Formula & Space group & Functional & Result \\
\hline
Sr$_3$Pd$_2$Cu$_3$ & Cmcm & r²SCAN & imaginary part of the interband dielectric function at 0.5 eV 48; imaginary part of the interband dielectric function at 0.75 eV 37; imaginary part of the interband dielectric function at 1 eV 25; imaginary part of the interband dielectric function at 1.25 eV 18; imaginary part of the interband dielectric function at 1.5 eV 14; imaginary part of the interband dielectric function at 2 eV 11 \\
Ta$_2$Rh$_3$ & Fdd2 & r²SCAN & imaginary part of the interband dielectric function at 0.5 eV 59; imaginary part of the interband dielectric function at 0.75 eV 69; imaginary part of the interband dielectric function at 1 eV 53; imaginary part of the interband dielectric function at 1.25 eV 42; imaginary part of the interband dielectric function at 1.5 eV 40; imaginary part of the interband dielectric function at 2 eV 29 \\
Y$_3$Mg$_2$Pd$_4$ & C2/m & r²SCAN & imaginary part of the interband dielectric function at 3 eV 8.2; imaginary part of the interband dielectric function at 5 eV 6.6 \\
Ca$_3$Tl & Fm-3m & r²SCAN & imaginary part of the interband dielectric function at 3 eV 5.9; imaginary part of the interband dielectric function at 5 eV 2.0 \\
ordered CsYbSb$_{0.5}$P$_{0.5}$ & P4mm & r2SCAN+rVV10 & imaginary part of the interband dielectric function at 0.5 eV 2.7; imaginary part of the interband dielectric function at 0.75 eV 5.5; imaginary part of the interband dielectric function at 1 eV 7.6; imaginary part of the interband dielectric function at 1.25 eV 3.2; imaginary part of the interband dielectric function at 1.5 eV 2.6; imaginary part of the interband dielectric function at 2 eV 1.3 \\
Y$_6$GeAs$_2$S$_3$ & C2/m & r²SCAN & imaginary part of the interband dielectric function at 0.5 eV 2.8; imaginary part of the interband dielectric function at 0.75 eV 1.2; imaginary part of the interband dielectric function at 1 eV 1.6; imaginary part of the interband dielectric function at 1.25 eV 2.1; imaginary part of the interband dielectric function at 1.5 eV 3.2; imaginary part of the interband dielectric function at 2 eV 5.6 \\
Mg2Pt3Al & Cmmm & r²SCAN & imaginary part of the interband dielectric function at 0.5 eV 23; imaginary part of the interband dielectric function at 0.75 eV 26; imaginary part of the interband dielectric function at 1 eV 29; imaginary part of the interband dielectric function at 1.25 eV 20; imaginary part of the interband dielectric function at 1.5 eV 16; imaginary part of the interband dielectric function at 2 eV 14 \\
BaPt$_4$B$_4$ & I4/m & r²SCAN & imaginary part of the interband dielectric function at 3 eV 13; imaginary part of the interband dielectric function at 5 eV 6.2 \\
Ni$_3$Zn$_2$In & P4/mmm & r²SCAN & imaginary part of the interband dielectric function at 3 eV 7.1; imaginary part of the interband dielectric function at 5 eV 7.4 \\
InZr$_5$S$_8$ & C2/m & r²SCAN & imaginary part of the interband dielectric function at 3 eV 7.0; imaginary part of the interband dielectric function at 5 eV 7.0 \\
Mg$_4$Zn$_3$ & I4/mmm & r²SCAN & imaginary part of the interband dielectric function at 3 eV 4.2; imaginary part of the interband dielectric function at 5 eV 0.85 \\
Ta$_2$Nb$_3$In & P4/mmm & r²SCAN & imaginary part of the interband dielectric function at 3 eV 14; imaginary part of the interband dielectric function at 5 eV 15 \\
Y2Mg2Ge3 & C2/m & r²SCAN & imaginary part of the interband dielectric function at 0.5 eV 29; imaginary part of the interband dielectric function at 0.75 eV 18; imaginary part of the interband dielectric function at 1 eV 16; imaginary part of the interband dielectric function at 1.25 eV 17; imaginary part of the interband dielectric function at 1.5 eV 15; imaginary part of the interband dielectric function at 2 eV 17 \\
filled skutterudite YbFe$_4$P$_{12}$ & - & r²SCAN & imaginary part of the interband dielectric function at 0.5 eV 21; imaginary part of the interband dielectric function at 0.75 eV 14; imaginary part of the interband dielectric function at 1 eV 7.9; imaginary part of the interband dielectric function at 1.25 eV 3.4; imaginary part of the interband dielectric function at 1.5 eV 2.7; imaginary part of the interband dielectric function at 2 eV 8.0 \\
Ca$_3$Zn$_3$Al$_8$ & Immm & r²SCAN & imaginary part of the interband dielectric function at 3 eV 17; imaginary part of the interband dielectric function at 5 eV 4.4 \\
ScNiRuIn & F-43m & r²SCAN & imaginary part of the interband dielectric function at 0.5 eV 74; imaginary part of the interband dielectric function at 0.75 eV 65; imaginary part of the interband dielectric function at 1 eV 43; imaginary part of the interband dielectric function at 1.25 eV 26; imaginary part of the interband dielectric function at 1.5 eV 21; imaginary part of the interband dielectric function at 2 eV 15 \\